## TcOF2 (Cc)
r2SCAN+rVV10 results
V/N: 12.4 Å³ per atom